{"compound": "amorphous Si3N4 with 4.3 NH2 and 4.3 NH per nm²", "system": "reaction [C7H5O2]* + MoO2Cl2 → Cl* + [C7H5O2]MoO2Cl at a full inhibitor layer of benzoic acid (bound by PhCOOH + NH2* → C7H5O2* + NH3; 4.3 per nm²), less one molecule per cell,, 1.16 nm² cell, gas at 10 Pa", "method": "transition-state theory on HSE06-D3(BJ)//r²SCAN+rVV10", "remark": "not checked against measurements; from a constrained structure, not a true saddle; its edge-sharing tetrahedra may be unusually reactive; one patch of a glass that a learned potential made; the slab has a lower form; the true top may be higher; with estimated vibrations", "log10 of the forward rate constant from the adsorbed state (s⁻¹) at 400 °C": 1.7}
{"compound": "amorphous InGaZnO4 generated with a cooling rate of 270 K/ps", "system": "O atom (bonded to 1 In and 3 Zn at 1.93 to 2.09 Å), defect-free, quenched sample 7", "method": "HSE06 on r²SCAN geometries", "remark": "such values missed their lab check; a learned potential made the glass", "¹⁷O quadrupolar coupling constant C_Q [MHz]": 2.88}
{"compound": "MoF5 adsorbed on Mo(321)", "method": "rev-vdW-DF2", "remark": "this method missed its lab check on binding energies; some starts fell apart, so it may be short-lived", "harmonic Gibbs free energy of adsorption at 10 Pa and 200 °C [eV]": -3.27, "harmonic Gibbs free energy of adsorption at 10 Pa and 300 °C [eV]": -2.97, "harmonic Gibbs free energy of adsorption at 10 Pa and 400 °C [eV]": -2.68}
{"compound": "monoclinic (P21/c) ZrO2 with Y on 12.5% of the cation sites and Mo on 6.25% of the cation sites", "system": "stress-free, one quasi-random Zr26Y4Mo2O64 cell", "method": "r²SCAN+rVV10", "average dynamical charge of Y, Born (transverse) [e]": 4.02, "average dynamical charge of Zr, Born (transverse) [e]": 5.34, "average dynamical charge of Mo, Born (transverse) [e]": 6.42, "average dynamical charge of O, Born (transverse) [e]": -2.62}